Within r2SCAN meta-GGA, MoPd₅ (Cmmm, #65) is found to have a near-Fermi-level density of states (DOS, window half-width ≈ 0.2 eV) of 0.793 states/eV per atom.
a (100)-oriented LaRhNiSi₂ surface (P4/nmm, #129) (8.2-Å-thick slab) was studied in WC, where its near-Fermi-level density of states (DOS, window half-width ≈ 0.2 eV) equals 0.694 states/eV per atom.
Within vdW-DF2, a (110)-oriented Fe₅Al₄Si surface (P4/mmm, #123) (6.0-Å-thick slab) is found to have a near-Fermi-level density of states (DOS, window half-width ≈ 0.2 eV) of 1.148 states/eV per atom, a spin polarization P close to the Fermi level of -51.30 % and a maximum local spin moment of 1.717 μ_B.
An isolated sheet of Hf₂TiSe₂Te₄ (C2/m, #12) (2-layer) was studied in vdW-DF3-opt2, where its near-Fermi-level density of states (DOS, window half-width ≈ 0.2 eV) equals 0.287 states/eV per atom.
The (100) surface of Ca2MgRh2 (P4/mbm) (6.9 Å film) was studied in DFT-LDA, where its near-Fermi-level density of states (DOS, window half-width ≈ 0.2 eV) equals 0.528 states/eV per atom.
a (100)-oriented Ir₃Zn surface (I4/mmm, #139) (9.6-Å-thick slab) was studied in vdW-DF, where its near-Fermi-level density of states (DOS, window half-width ≈ 0.2 eV) equals 0.995 states/eV per atom.
An isolated sheet of ZrNb₂Te₆ (C2/m, #12) (1L) was studied in r2SCAN+D3(BJ) (remark: doubtful: the cells may differ in a second way, such as a distortion that only some of them made, so their differences needn't come from the stated change), where its near-Fermi-level density of states (DOS, window half-width ≈ 0.2 eV) equals 0.705 states/eV per atom.
MnPd₃Al₄ (P4/mmm, #123) was studied in r2SCAN+SOC, where its near-Fermi-level density of states (DOS, window half-width ≈ 0.2 eV) equals 0.378 states/eV per atom, its maximum local spin moment equals 2.945 μ_B and its maximum absolute local orbital moment equals 0.009 μ_B.
Within GGA-PBEsol, a (112̄0)-oriented Ta₂RuCoSi₂ surface (R3̄m, #166) (3.9-Å-thick slab) is found to have a near-Fermi-level density of states (DOS, window half-width ≈ 0.2 eV) of 1.075 states/eV per atom.
LaRuSn₃ (I4mm, #107) was studied in r2SCAN+SOC, where its near-Fermi-level density of states (DOS, window half-width ≈ 0.2 eV) equals 0.407 states/eV per atom.
The (100) surface of Sc2Pt5Zn (Pbam) (11.1 Å film) was studied in HSE06 hybrid DFT, where its near-Fermi-level density of states (DOS, window half-width ≈ 0.2 eV) equals 0.232 states/eV per atom.
a (100)-oriented CaAuCuGe₂ surface (I4̄m2, #119) (6.3-Å-thick slab) was studied in GGA-PBEsol, where its near-Fermi-level density of states (DOS, window half-width ≈ 0.2 eV) equals 0.400 states/eV per atom.
a (101̄0)-oriented YPtNi surface (P6̄2m, #189) (17.6-Å-thick slab) was studied in GGA-PBEsol, where its near-Fermi-level density of states (DOS, window half-width ≈ 0.2 eV) equals 0.656 states/eV per atom.
A thin film exposing the (101) face of Pt₄Ag (approx. thickness: 10 Å, orientation: {531} (parent cubic basis), substitution: Pd for outermost Pt) was studied in r2SCAN meta-GGA, where its near-Fermi-level density of states (DOS, window half-width ≈ 0.2 eV) equals 1.312 states/eV per atom.
The (11-20) surface of Hf4GaGeC2 (P-6m2) (6.5 Å film) was studied in GGA-PBEsol, where its near-Fermi-level density of states (DOS, window half-width ≈ 0.2 eV) equals 0.598 states/eV per atom.
A thin film exposing the (110) face of TiAu₂Al (around 9 Å in thickness) was studied in TASK, where its near-Fermi-level density of states (DOS, window half-width ≈ 0.2 eV) equals 0.434 states/eV per atom, its spin polarization P close to the Fermi level equals 39.43 % and its maximum local spin moment equals 1.387 μ_B.